Computed values

1. Nb4Si4Bi3Sb (space group I4mm): r2SCAN density ρ 8.866 g/cm³, mean nearest-neighbour distance 2.731 Å, lattice parameter a 5.244 Å, unit cell dimension c 16.79 Å, mean bond length at the Sb site for 9-fold coordination 3.138 Å, mean bond length at the Bi site for 9-fold coordination 3.135 Å
2. Al3 Au1 Ga3 La1 (space group P4mm, #99): r2SCAN density ρ 6.592 g/cm³, mean nearest-neighbour distance 2.645 Å, lattice parameter a 4.465 Å, unit cell dimension c 7.910 Å, mean bond length at the Ga site for 5-fold coordination 2.638 Å, mean bond length at the Al site for 5-fold coordination 2.608 Å
3. Co3 Cu7 Pt2 (space group P2/m, #10): r2SCAN density ρ 11.54 g/cm³, mean nearest-neighbour distance 2.502 Å, lattice parameter a 5.180 Å, length of lattice vector b 3.681 Å, unit cell dimension c 7.946 Å, lattice parameter β (conventional cell) 106.0 degrees
4. Pb3 Pt12 Sn1 (space group Im-3m, #229): r2SCAN density ρ 18.81 g/cm³, mean nearest-neighbour distance 2.861 Å, lattice parameter a 8.163 Å, mean bond length at the Sn site for 12-fold coordination 2.855 Å, mean bond length at the Pb site for 12-fold coordination 2.897 Å
5. Ge2 Pb1 Se3 (space group Cmcm, #63): r2SCAN density ρ 6.519 g/cm³, mean nearest-neighbour distance 2.808 Å, lattice parameter a 12.00 Å, length of lattice vector b 6.922 Å, unit cell dimension c 7.228 Å, mean bond length at the Pb site for 6-fold coordination 3.048 Å
6. Au1 Ca3 In3 Si2 (space group P-62m, #189): r2SCAN density ρ 5.732 g/cm³, mean nearest-neighbour distance 2.886 Å, lattice parameter a 7.315 Å, unit cell dimension c 4.488 Å, mean bond length at the Si site for 9-fold coordination 3.020 Å
7. Fe11 Ir4 Mn1 (space group Pm-3m, #221): r2SCAN density ρ 11.61 g/cm³, mean nearest-neighbour distance 2.543 Å, lattice parameter a 5.903 Å, mean bond length at the Fe site for 8-fold coordination 2.554 Å, mean bond length at the Mn site for 8-fold coordination 2.583 Å
8. Mg3LuSc2N3O3 (space group C2/m): HSE06 density ρ 5.386 g/cm³, mean nearest-neighbour distance 2.176 Å, lattice parameter a 9.842 Å, length of lattice vector b 4.486 Å, unit cell dimension c 6.264 Å, lattice parameter β (conventional cell) 107.4 degrees